Computed values

We ran r²SCAN on the point defect C_i in W [Pm-3n] (most stable site, C next to 5 W) and found that its shortest C-W interatomic distance is 1.96 Å and its C offset from the nearest ideal W position is 1.61 Å.